DFT (r2SCAN) predicts that an O atom (bonded to 3 In and 1 Ga; 2.96 Å from the defect) at interstitial H (charge -1; as H on metal; nearest metals Zn at 1.7 Å, In at 1.8 Å, Ga at 3.0 Å, Zn at 3.0 Å and Ga at 3.5 Å) in InGaZnO4 (amorphous, quench rate = 270 K/ps) (remark: not checked against measurements; a learned potential made the glass; usually not the lowest form at this charge; without the cell's charged background, about 0.2 eV higher per unit of positive charge; with the core hole its sign may differ) has an initial-state chemical shift of the O 1s binding energy from its mean in the defect-free film of 0.06 eV and an initial-state O 1s core-level shift (CLS) from the same atom's binding energy in the pristine structure of -0.30 eV.